First-principles data

At the GGA-PBEsol level, Cu segregated at the Σ7 (321)[1̄11] symmetric tilt grain boundary in fcc Al (1 solute atom per 1.19 nm²) (remark: only its sign in r2SCAN was checked against measurements) shows a Rice-Wang strengthening energy per solute atom (positive = strengthening, negative = embrittling), solute in its most stable site on either fracture surface of 0.29 eV.
At the r2SCAN+rVV10 level, the reaction O-[C4H12NSi]* + Ru(EtCp)2 → O-Ru(EtCp)* + [C4H12NSi]EtCp* (Ru(EtCp)2 = bis(ethylcyclopentadienyl)ruthenium) at a full inhibitor layer of bis(dimethylamino)dimethylsilane (bound by SiMe2(NMe2)2 + H* → SiC4H12N* + C2H7N; 2.0 per nm²), less one molecule per cell, on amorphous TiO2 with 4.1 OH per nm² (1.46 nm² cell) (remark: an unconfirmed saddle; one patch of a glass that a learned potential made) shows a reacting Si-C distance at the transition state of 2.24 Å, a reacting Ru-O distance at the transition state of 2.61 Å, a reacting Si-O distance at the transition state of 1.75 Å, a rTS(Ru–C), shortest of 5 reacting contacts of 2.14 Å and a longest reacting Ru–C distance at the TS (of 5) of 2.50 Å.
According to r²SCAN, an O atom (bonded to 1 In, 1 Ga and 1 Zn at 1.82 to 2.19 Å) in amorphous oxide with a metal composition of In:Ga:Zn = 1:1:2 (pristine, quenched model 5) (remark: such values missed their lab check; a learned potential made the glass) has a C_Q (e²qQ/h) of ¹⁷O of 4.64 MHz and an electric field gradient asymmetry parameter of 0.68.
According to ωB97M-V//ωB97X-D3(BJ), the gas-phase dissociative electron attachment e⁻ + CuH(dmap) → CuH⁻ + dmap (dmap: 1-dimethylamino-2-propoxo) (remark: not checked against measurements) has a thermochemical threshold at 0 K of 2.34 eV.